Computed values

compound  symmetry  method  result  measured
3R-silver gallium oxide  -  LDA  calculated largest eigenvalue gap in the neighborhood of the Fermi level 0.620 eV; calculated E_gap (HOMO-LUMO) 0.620 eV  band gap = 2.38 eV (α, delafossite)
CsZnCdBO3Cl2  R3  PBEsol  m_e* 0.52 m_0  -